Computed values

## Ba$_{3}$InGa$_{3}$ (C2/m)
r2SCAN meta-GGA results
resistivity times mean free path along worst axis: 60.5 ×10⁻¹⁶ Ω m²
spin polarisation of current: 5 %

## La4As2TeSe (P2/m)
r2SCAN+rVV10 results
resistivity times mean free path along worst axis: 25.1 ×10⁻¹⁶ Ω m²

## MnSbSe$_{2}$ (P2$_{1}$/m)
r2SCAN+rVV10 results
resistivity times mean free path along worst axis: 133 ×10⁻¹⁶ Ω m²

## DyPtSn (P$\bar{6}$2m)
r2SCAN meta-GGA results
resistivity times mean free path along worst axis: 48.9 ×10⁻¹⁶ Ω m²

## CaY$_{5}$Pd$_{6}$ (Immm)
r2SCAN meta-GGA results
resistivity times mean free path along worst axis: 13.4 ×10⁻¹⁶ Ω m²

## Sc$_{3}$Se$_{2}$S (Immm)
r2SCAN meta-GGA results
resistivity times mean free path along worst axis: 41.8 ×10⁻¹⁶ Ω m²

## Tm6Ni2Ga (Immm)
r2SCAN meta-GGA results
resistivity times mean free path along worst axis: 37.5 ×10⁻¹⁶ Ω m²

## La$_{2}$YS$_{3}$ (I4/mmm)
r2SCAN meta-GGA results
resistivity times mean free path along worst axis: 14.8 ×10⁻¹⁶ Ω m²

## Y$_{6}$P$_{3}$TeSe$_{2}$ (C2/m)
r2SCAN meta-GGA results
resistivity times mean free path along worst axis: 34.5 ×10⁻¹⁶ Ω m²

## TiMnAu$_{4}$ (P4/mmm)
r2SCAN meta-GGA results
resistivity times mean free path along worst axis: 20.7 ×10⁻¹⁶ Ω m²
spin polarisation of current: 72 %

## Bi$_{3}$Se$_{4}$ (Cmmm)
r2SCAN+rVV10 results
resistivity times mean free path along worst axis: 21.5 ×10⁻¹⁶ Ω m²

## BaLaIn$_{2}$Sn$_{2}$ (P$\bar{3}$m1)
r2SCAN meta-GGA results
resistivity times mean free path along worst axis: 31.0 ×10⁻¹⁶ Ω m²

## Fe$_{5}$Rh$_{3}$ (Cmmm)
r2SCAN meta-GGA results
resistivity times mean free path along worst axis: 18.9 ×10⁻¹⁶ Ω m²
spin polarisation of current: 77 %

## Ca$_{2}$HfPt$_{4}$Ga$_{3}$ (P$\bar{4}$m2)
r2SCAN meta-GGA results
resistivity times mean free path along worst axis: 55.6 ×10⁻¹⁶ Ω m²

## RhIn$_{6}$Bi$_{2}$ (P$\bar{6}$2m)
r2SCAN+rVV10 results
resistivity times mean free path along worst axis: 16.5 ×10⁻¹⁶ Ω m²

## Ba$_{2}$Sb (Cmcm)
r2SCAN+rVV10 results
resistivity times mean free path along worst axis: 136 ×10⁻¹⁶ Ω m²
spin polarisation of current: 20 %